{"compound": "copper (Cu)", "space_group": "#225", "system": "substitutional-interstitial Mg-H pair (Mg on the Cu site), 108-site supercell, 3.09 Å apart, sharing 3 host neighbours, H beside 6 Cu", "method": "DFT-r2SCAN", "shortest H-Cu distance [Å]": 1.82}